Calculated properties

| Crystal | Space group | Case | Method | Remark | Result | experimental value |
|---|---|---|---|---|---|---|
| Be1 Na1 P1 | P6₃/mmc | - | PBEsol | - | formation energy from the elements -0.45 eV atom⁻¹ | - |
| lithium tantalate (LiTaO₃) | Pnma | at 6 GPa | HSE06 | - | calculated minimum direct energy gap 4.546 eV | LiTaO3 (R3c) at ambient pressure: smallest direct gap = 4.9 eV (298 K) |
| Co3 Cr1 | I4/mmm | -0.5% biaxial strain in the (001) plane | SevenNet-0 (machine-learned potential) | - | V/N 10.7 Å3/atom | - |
| Ba3Sr2CaPd3Ag3 | C2 | +1% biaxial strain in the (100) plane | HSE06 | - | calculated Eg 0.00 eV | - |
| Al4 Ca1 Cd4 N8 Sr1 | P1 | - | SevenNet-0 (machine-learned potential) | - | bulk modulus B0 103 GPa | - |
| CH₇N₇O₄ | Pc | at 1 GPa | LDA | doubtful | CBM effective mass 5.24 m0 | - |
| Co1 Mn2 Pd9 | I4/mmm | I4/mmm order with 56% unlike pairs | EV93 | - | net spin moment 1.03 μB per atom | - |
| carbon diselenide (CSe₂) | Pa3̄ | at 2 GPa | HSE06+D3 | - | H − H(P42/mnm) -12.71 meV atom⁻¹ | - |